Simulation summary

GaN (P63mc) at a doping level of 1.2×10²¹ cm⁻³ (2.78% substitution of N by Bi), without spin-orbit coupling, periodic arrangement of neutral dopant atoms, undoped bulk r2SCAN cell dimensions
functional: HSE06 on r2SCAN geometries
remark: not checked against measurements
number of free carriers per dopant atom in the host bands: 0.00
calculated E_C − E_V of the undoped host: 3.199 eV

insertion channel of the gas-phase SiF2 + Ta(CH3)3Cl2 reaction leading to Ta(SiClF2)(CH3)3Cl
functional: collision-limit rate theory on PBE0-D3(BJ)//ωB97X-D3(BJ)
remark: the same calculation in ωB97M-V missed its lab check on rates; no saddle was found, and the real rate may be far lower; may be far slower at low pressure
decadic logarithm of an upper limit on the reaction rate constant in cm³ per molecule per second at 100 °C in the high-pressure limit: -9.5
decadic logarithm of an upper limit on the reaction rate constant in cm³ per molecule per second at 200 °C in the high-pressure limit: -9.5
decadic logarithm of an upper limit on the reaction rate constant in cm³ per molecule per second at 300 °C in the high-pressure limit: -9.4
decadic logarithm of an upper limit on the reaction rate constant in cm³ per molecule per second at 400 °C in the high-pressure limit: -9.4

hydroxylated monoclinic HfO2(001), with 7.6 bridging OH per nm², Cl atom (bonded to Si; one of 2 alike) of intact adsorbed SiCl4, coverage 0.95 per nm²
functional: r2SCAN+rVV10
length of the Cl–Si bond: 2.06 Å
height h above the top non-H atom of the adsorbate-free slab: 2.7 Å

a single Ir adatom at a close-packed step of Ag(100)
functional: r2SCAN+rVV10
remark: the adatom is metastable, as it's lower once it enters or rearranges the surface
relative energy of the lower-edge step site (terrace = 0): -0.503 eV

w-AlN, vacancy-Si pair (Va_Al–Si_Al), charge state +1, C1 symmetry
functional: PBEsol at r2SCAN's lattice
remark: the ground state's spin is unsure
minimum Si-N bond distance at the defect site: 1.736 Å

a-InGaZnO (In:Ga:Zn = 2:1:3), In atom (bonded to 4 O at 2.04 to 2.12 Å), no defects, quench #5
functional: LAK on r2SCAN geometries
remark: such values missed their lab check, which had only other elements; a learned potential made the glass; the sign means little, as η is near 1
C_Q(¹¹⁵In): -271 MHz

a-InGaZnO (In:Ga:Zn = 2:1:2), Zn atom (bonded to 4 O; 3.85 Å from the defect) at an O vacancy holding one H (charge +1; as H on metal; the missing O was bonded to 2 In and 1 Zn; nearest metals In at 2.0 Å, Zn at 2.1 Å, In at 2.1 Å, Zn at 2.9 Å and Ga at 3.6 Å)
functional: LAK on r2SCAN geometries
remark: such values missed their lab check; a learned potential made the glass
⁶⁷Zn NMR quadrupolar coupling parameter C_Q: -18.5 MHz

a-In-Zn-O (cation ratio In:Zn = 5:1), In atom (bonded to 6 O at 2.09 to 2.62 Å), no defects, quench #7
functional: r2SCAN with semicore states
remark: such values missed their lab check, which had only other elements; a learned potential made the glass
C_Q(¹¹⁵In): -306 MHz

hexagonal La2O3, H-Al pair (H_i–Al_La), charge 0, spin 1/2, about C1 symmetry, nucleus: La with 7 O at 2.33 to 2.76 Å, 6.75 Å from the atom with the most spin
functional: HSE06
remark: this charge is never the stable one; the cell is far too small for this state; the isotropic part lacks core polarization
eigenvalue of the ¹³⁹La hyperfine interaction tensor with the smallest absolute value: 20.4 MHz
middle eigenvalue of the ¹³⁹La hyperfine interaction tensor (ordered by absolute value): 21.4 MHz
largest-magnitude principal value of the ¹³⁹La hyperfine tensor: 21.7 MHz

c-In2O3, P interstitial, net charge +5 e
functional: PBEsol
remark: rough, as an atom is too loosely held to be harmonic
on-site spring constant k_min of phosphorus in the most compliant direction: 49.6 eV/Å²
intermediate principal on-site spring constant k_mid of phosphorus: 56.6 eV/Å²
P self-force constant along the stiffest principal axis: 60.9 eV/Å²

HfO2:Ca,Ta (3.12 and 6.25 cat%, respectively) in the monoclinic P21/c phase, no applied stress, one SQS realization with cell contents Hf29Ta2CaO64
functional: r2SCAN+rVV10
mean static dielectric constant at fixed strain: 17.8
lowest principal static κ at fixed strain: 14.4
intermediate principal static dielectric constant (strain-clamped): 18.7
largest principal static dielectric constant at fixed strain: 20.4

Zn2SnO4 (P4122), Pt on Sn's site
functional: HSE06
remark: the carriers may be the host's own; a charge may not be stable
most positive stable charge state: 1 e